## yttrium diselenide (YSe₂) [P2₁/c], mobile electrons
HSE06 + spin-orbit coupling results
Seebeck coefficient at 900 K and a carrier concentration of 1e+18 cm⁻³: 149 μV K⁻¹
Seebeck coefficient at 900 K and a carrier concentration of 1e+19 cm⁻³: -220 μV K⁻¹
Seebeck coefficient at 900 K and a carrier concentration of 1e+20 cm⁻³: -137 μV K⁻¹